Calculated properties

We ran HSE06 ΔSCF on r2SCAN+rVV10 geometries on a Hf atom (in Cl3Hf; bonded to 3 Cl, and to N and 2 O of the surface) of the adsorbed product of the step N-H* + HfCl4 → N-HfCl3* + HCl on aminated m-HfO$_{2}$(001) with 3.8 bridging NH$_{2}$/nm² and 3.8 bridging OH/nm² (adsorbed at a surface density of 0.95 × 10¹⁴ per cm²) (remark: not checked against measurements; the surface is metastable, as it has a lower form; the product may have lower forms; less sure for a transition metal in a compound) and found that its XPS chemical shift of Hf 4f7/2 vs. Hf bonded to 4 Cl in HfCl$_{4}$(g) is -3.32 eV.
When antipolar orthorhombic (Pbca) Hf0.5Zr0.5O2 with Gd on 6.25% of the cation sites and compensating vacancies on 1.56% of the O sites (clamped to the polar phase's (111) plane at +1% biaxial strain, in its own lowest orientation, one quasi-random Hf15Zr15Gd2O63 cell) is calculated with r2SCAN+rVV10 (remark: not checked against measurements), the ΔE relative to the polar Pca2_1 film is -11.6 meV per formula unit.
We ran optB88-vdW//r2SCAN+rVV10 on the reaction C3H9OSi* + H* → C3H10OSi at a full inhibitor layer of (dimethylamino)trimethylsilane (bound by SiMe3(NMe2) + H* → SiC3H9* + C2H7N; 2.5 per nm²) on (101) surface of α-cristobalite SiO$_{2}$ with 4.9 single Si-OH groups per nm² (cell footprint 1.63 nm²) (remark: r2SCAN+rVV10 missed its lab check on layers' densities and losses) and found that its ΔE$_{rxn}$ (separated products) is 5.20 eV.
We ran DFT-r2SCAN on an O atom (bonded to 1 In and 2 Ga; 2.08 Å from the defect) at interstitial H (charge -1; as a hydroxyl; nearest metals Ga at 2.4 Å, In at 2.7 Å, Ga at 2.7 Å, In at 2.9 Å and Ga at 3.2 Å) in amorphous InGaZnO$_{4}$ cooled from the melt at 3 K/ps (remark: such values missed their lab check; a learned potential made the glass; it may ionize in a larger cell; metals trap two of the electrons, and in HSE06 such forms are almost never as stable as charge +1) and found that its ¹⁷O quadrupolar coupling constant C_Q is 4.73 MHz and its electric field gradient asymmetry parameter is 0.47.
We ran RPBE on a lone Mo adatom on Mo(110) capped with one pseudomorphic Ag monolayer (remark: not checked against measurements; the clean slab's structure differs between functionals; the added element's arrangement is assumed) and found that its lowest hopping diffusion barrier is 0.172 eV.
When an N atom (bonded to 2 C and Hf, and to Ru of the surface; one of 3 alike) of intact adsorbed HfCp(NMe2)3 on clean Ru(0001) surface (adsorbed at a surface density of 0.99 × 10¹⁴ per cm²) is calculated with RPBE ΔSCF on r2SCAN+rVV10 geometries (remark: its lab check passed, but had no case like this), the N 1s binding energy (referenced to the Fermi level, calibrated to one measured line) is 398.96 eV.
We ran optB88-vdW//rev-vdW-DF2 on CC(O)CHC(C)O* dissociation into CC(O)CHCO* and C* on Rh(211) (remark: not checked against measurements) and found that its ΔE of reaction with adsorbates at infinite separation is -0.05 eV.
When dissociative ionization of gaseous W(PF$_{3}$) by electron impact yielding W⁺ + PF$_{3}$ + 2 e⁻ is calculated with B2GP-PLYP-D3(BJ)//ωB97X-D3(BJ) (remark: not checked against measurements; a ground state's spin is unsure), the thermodynamic threshold (T = 0 K) is 8.68 eV.
When the band of the bend of GeH bonded to three Ge (2 modes per cell) at the reacting site before the step SiH3CH3(g) → SiH2CH3* + H* (at two bonded surface atoms (bare Ge and bare Ge)) on otherwise H-covered Ge(110) (1.4 nm² cell) is calculated with rev-vdW-DF2, the intensity-weighted mean harmonic frequency is 546 cm^-1.
When barium-doped tetragonal HfO$_{2}$ (space group P42/nmc) with Ba on 3.12% of its cation sites and compensating vacancies on 1.56% of its O sites (0 GPa, Hf$_{31}$BaO$_{63}$ quasirandom supercell, single configuration) is calculated with r2SCAN+rVV10 (remark: not checked against measurements; the tetragonal cell is distorted, and is tetragonal only on average), the bulk modulus K (VRH) is 175 GPa and the VRH shear modulus is 43 GPa.
When the cell's unreacted Si-H bonds (7, held in place) around the step Cl* + H* → HCl(g) (at two bonded surface atoms (Si-Cl and Ge-H)) on H/Si(110) (H-capped everywhere but the reacting site) (cell covering 1.3 square nanometres) is calculated with PBEsol Born charges (remark: not checked against measurements; rough, from few k-points), the summed IR stretch intensity (before the step, E ⊥ surface) is 47 km/mol.
We ran RPBE//rev-vdW-DF2 on the bond-scission step SiI$_{2}$N(C(CH$_{3}$)(NCH(CH$_{3}$)$_{2}$))(CH(CH$_{3}$)$_{2}$)(ad) → I(ad) + SiIN(C(CH$_{3}$)(NCH(CH$_{3}$)$_{2}$))(CH(CH$_{3}$)$_{2}$)(ad) on the Si-terminated (111) facet of NiSi$_{2}$ (remark: not checked against measurements) and found that its ΔE of reaction with adsorbates at infinite separation is -0.71 eV.
We ran PBE0-D3(BJ)//ωB97X-D3(BJ) on the gas-phase dissociative ionization e⁻ + SiH3(hmds) → SiH3⁺ + hmds + 2 e⁻ (hmds: bis(trimethylsilyl)amido) (remark: not checked against measurements) and found that its thermodynamic threshold (T = 0 K) is 12.61 eV.
When the reaction Ir(CH2CHCHCH2)(Cp)* + H* → Ir(CH2CHCHCH2)* + CpH* on Ir(211) is calculated with r2SCAN+rVV10//rev-vdW-DF2 (remark: this method puts whole depositions too far uphill), the ΔE of reaction with adsorbates at infinite separation is -1.54 eV.